Computed values

Ir3RuLu2 (space group No. 194)
functional: r2SCAN
formation energy per atom: -0.79 eV per atom

CsSb2S4 (space group P-1)
functional: r2SCAN+rVV10
formation energy per atom: -0.65 eV per atom